{"formula": "hexagonal Hf5Ge3(10-10)/cubic CdTe(110) stack", "xc": "r2SCAN+rVV10", "shortest film–substrate distance [Å]": 2.76, "interfacial dipole shift [eV]": -0.431}
{"formula": "orthorhombic ZnGeN2(100)/orthorhombic MgSiN2(100) stack", "xc": "r2SCAN+rVV10", "interface separation energy [J m⁻²]": 4.42, "shortest film–substrate distance [Å]": 1.76, "interfacial dipole shift [eV]": 0.873}
{"formula": "cubic Al(111)/orthorhombic Sc2S3(001) stack", "xc": "r2SCAN+rVV10", "remark": "this method failed a lab check: work of separation", "interface separation energy [J m⁻²]": 0.710}
{"formula": "Al0.6Si0.4N1.13/4H-SiC", "xc": "dielectric-dependent PBE0", "remark": "a learned potential made the glass", "theoretical E_g of the dielectric [eV]": 4.25}